With r2SCAN+rVV10 shifted to the HSE06 gap, we obtain for C28H24N2O4S4 (space group P-1) a direct absorption at 589 nm of 43 per μm.
Calculations on Pu2CoHgO8 (space group Cmmm) with r2SCAN+U shifted to the HSE06 gap yield a direct absorption at 589 nm of 33 per μm.